Simulation summary

When Ga2Pd2SrY (P-3m1, #164) is calculated with r2SCAN, the mean atoms-in-molecules (AIM) charge on Sr is 1.40 e, the mean atoms-in-molecules (AIM) charge on Y is 1.71 e, the mean atoms-in-molecules (AIM) charge on Pd is -1.26 e and the mean atoms-in-molecules (AIM) charge on Ga is -0.29 e. When AlHo (Pbcm, #57) is calculated with r2SCAN, the imaginary part of the dielectric constant due to interband transitions at 0.5 eV is 67, the imaginary part of the dielectric constant due to interband transitions at 0.75 eV is 48, the imaginary part of the dielectric constant due to interband transitions at 1 eV is 42, the imaginary part of the dielectric constant due to interband transitions at 1.25 eV is 31, the imaginary part of the dielectric constant due to interband transitions at 1.5 eV is 30 and the imaginary part of the dielectric constant due to interband transitions at 2 eV is 19. We ran r2SCAN on Co2Ga3Rh (P4/mmm, #123) and found that its plasma frequency is 4.22 eV, its r.m.s. Fermi speed is 5.93 ×10⁵ m/s, its ρλ is 17.6 ×10⁻¹⁶ Ω m², its lowest Drude plasma frequency is 2.98 eV, its maximum plasma frequency is 4.72 eV and its ρλ along the most favorable axis is 13.8 ×10⁻¹⁶ Ω m². We ran r2SCAN shifted to the HSE06 gap on O4PuSr (C2/m, #12) and found that its n∞ is 2.53, its optical dielectric constant is 6.38, its real part of the complex refractive index at 589 nm is 3.05, its birefringence in the long-wavelength limit is 0.385, its birefringence at 589 nm is 1.123 and its absorption threshold for vertical transitions at α = 1 μm⁻¹ is 2.18 eV. We ran r2SCAN on TiZn2 (Fd-3m) and found that its DOS at EF is 0.41 per eV per atom. We ran GW (G0W0 from r2SCAN) on NaCl-type MnTe and found that its calculated bandgap is 1.00 eV. When MnTe (NiAs type, P63/mmc) is measured, the band gap is 1.3 eV (bulk crystal). We ran r2SCAN on TlCmW2O8 (C2/c) and found that its distance between the nearest tungsten and oxygen atoms is 1.78 Å, its minimum Cm–O interatomic distance is 2.36 Å and its distance between the nearest thallium and oxygen atoms is 2.84 Å. We ran r2SCAN on YIn7 (Fm-3m) and found that its occupation n_4d per Y atom is 2.3, its barycentre of the filled part of the Y 4d band referenced to the Fermi energy is -2.14 eV, its occupation n_5s per In atom is 1.2, its barycentre of the filled part of the In 5s band referenced to the Fermi energy is -4.82 eV, its occupation n_5p per In atom is 1.8 and its barycentre of the filled part of the In 5p band referenced to the Fermi energy is -3.41 eV.